{"compound": "Ge(100)-(2×1) with H-Ge-Ge-H surface dimers (one H per dimer atom)", "system": "reaction Ge-H* + Hf(NMe2)4 → Ge-Hf(NMe2)3* + HNMe2 (Hf(NMe2)4 = tetrakis(dimethylamido)hafnium), slab cell with a surface area of 1.28 nm²", "method": "r²SCAN+rVV10", "product-state length of the newly formed Hf–Ge bond [Å]": 2.78}